Simulation summary

Formula	Symmetry	Functional	Result
BaCaCuN	Cmcm	PBEsol	VRH shear modulus G 25.34 GPa; VRH-averaged elastic modulus E 63.69 GPa; maximum zone-centre vibrational frequency of the computational cell 398.9 cm⁻¹; Hill-averaged Poisson ratio 0.257; polycrystalline longitudinal elastic wave velocity vl 4.050 km/s; transverse acoustic velocity vT in polycrystalline form 2.316 km/s
Pt2Ni3Si2	C2/m	SevenNet-0 (machine-learned potential)	VRH shear modulus G 45.24 GPa; VRH-averaged elastic modulus E 126.1 GPa; Hill-averaged Poisson ratio 0.393; polycrystalline longitudinal elastic wave velocity vl 4.697 km/s; transverse acoustic velocity vT in polycrystalline form 1.969 km/s; Debye temperature from elastic constants 284.5 K
SnPb3Se4	C2/m	rVV10	VRH shear modulus G 13.67 GPa; VRH-averaged elastic modulus E 35.03 GPa; Hill-averaged Poisson ratio 0.281
In2GaSb3	Imm2	PET-OMat-S (machine-learned potential)	VRH shear modulus G 19.27 GPa; VRH-averaged elastic modulus E 49.35 GPa; Hill-averaged Poisson ratio 0.281; empirical-model Hv 2.909 GPa; polycrystalline longitudinal elastic wave velocity vl 3.432 km/s; transverse acoustic velocity vT in polycrystalline form 1.895 km/s
In6NP3As2	Cm	PET-MAD-S 1.6 (machine-learned potential)	VRH shear modulus G 30.13 GPa; VRH-averaged elastic modulus E 78.71 GPa; Hill-averaged Poisson ratio 0.306; empirical-model Hv 4.550 GPa; polycrystalline longitudinal elastic wave velocity vl 4.504 km/s; transverse acoustic velocity vT in polycrystalline form 2.380 km/s
Ca2H3Cl	P-3m1	PET-OMat-S (machine-learned potential)	VRH shear modulus G 20.48 GPa; VRH-averaged elastic modulus E 53.06 GPa; Hill-averaged Poisson ratio 0.296; polycrystalline longitudinal elastic wave velocity vl 5.530 km/s; transverse acoustic velocity vT in polycrystalline form 2.979 km/s; Debye temperature from elastic constants 408.6 K
AlGaS3	Cc	PBEsol	VRH shear modulus G 18.48 GPa; VRH-averaged elastic modulus E 46.14 GPa; maximum zone-centre vibrational frequency of the computational cell 505.1 cm⁻¹; mixing enthalpy with respect to I41md Ga2S3 and I41md Al2S3 2.409 meV atom⁻¹; Hill-averaged Poisson ratio 0.248; polycrystalline longitudinal elastic wave velocity vl 4.541 km/s
ZrPd2Si2	Cmc21	PET-OMAD-S (machine-learned potential)	VRH shear modulus G 58.09 GPa; VRH-averaged elastic modulus E 155.9 GPa; Hill-averaged Poisson ratio 0.342; polycrystalline longitudinal elastic wave velocity vl 5.607 km/s; transverse acoustic velocity vT in polycrystalline form 2.749 km/s; Debye temperature from elastic constants 368.1 K
Pb3SSeTe	C2/m	SevenNet-0 (machine-learned potential)	VRH shear modulus G 18.94 GPa; VRH-averaged elastic modulus E 49.17 GPa; Hill-averaged Poisson ratio 0.298; polycrystalline longitudinal elastic wave velocity vl 2.917 km/s; transverse acoustic velocity vT in polycrystalline form 1.565 km/s; Debye temperature from elastic constants 166.0 K
RhAl3	P63/mmc	PET-MAD-S 1.6 (machine-learned potential)	VRH shear modulus G 56.61 GPa; VRH-averaged elastic modulus E 148.4 GPa; c11 221.1 GPa; c12 128.8 GPa; c13 51.97 GPa; c33 270.5 GPa
Pd5Pt3Si	Imm2	PET-MAD-S 1.6 (machine-learned potential)	VRH shear modulus G 33.23 GPa; VRH-averaged elastic modulus E 93.81 GPa; maximum zone-centre vibrational frequency of the computational cell 222.8 cm⁻¹; Hill-averaged Poisson ratio 0.411; polycrystalline longitudinal elastic wave velocity vl 3.925 km/s; transverse acoustic velocity vT in polycrystalline form 1.523 km/s
NbV3Rh4In2	Amm2	PET-MAD-S 1.6 (machine-learned potential)	VRH shear modulus G 61.35 GPa; VRH-averaged elastic modulus E 164.8 GPa; maximum zone-centre vibrational frequency of the computational cell 289.5 cm⁻¹; mixing enthalpy with respect to I4/mmm V2Rh2In and I4/mmm Nb2Rh2In 21.98 meV atom⁻¹; Hill-averaged Poisson ratio 0.344; polycrystalline longitudinal elastic wave velocity vl 5.172 km/s
CoAg2Ni6Cu6	Fmm2	EAM (force field)	VRH shear modulus G 43.66 GPa; VRH-averaged elastic modulus E 117.4 GPa; maximum zone-centre vibrational frequency of the computational cell 274.5 cm⁻¹; mixing enthalpy with respect to I4mm CoNi2Cu2 and I4mm AgNi2Cu2 19.68 meV atom⁻¹; Hill-averaged Poisson ratio 0.344; polycrystalline longitudinal elastic wave velocity vl 4.503 km/s
Y5PtSe4	I4/mmm	PET-OMat-S (machine-learned potential)	VRH shear modulus G 27.78 GPa; VRH-averaged elastic modulus E 74.30 GPa; c11 115.4 GPa; c12 88.24 GPa; c13 36.75 GPa; c33 133.8 GPa
Bi3SbGe2O10	P1	MACE-MPA-0+D3(BJ) (machine-learned potential)	VRH shear modulus G 40.24 GPa; VRH-averaged elastic modulus E 99.40 GPa; maximum zone-centre vibrational frequency of the computational cell 762.1 cm⁻¹; mixing enthalpy with respect to Cmc21 Bi2GeO5 and Cmc21 Sb2GeO5 -3.895 meV atom⁻¹; Hill-averaged Poisson ratio 0.235; polycrystalline longitudinal elastic wave velocity vl 3.943 km/s
ScCoNiGe2	I-4m2	PET-OMat-S (machine-learned potential)	VRH shear modulus G 46.69 GPa; VRH-averaged elastic modulus E 124.7 GPa; c11 155.6 GPa; c12 92.05 GPa; c13 113.1 GPa; c33 213.7 GPa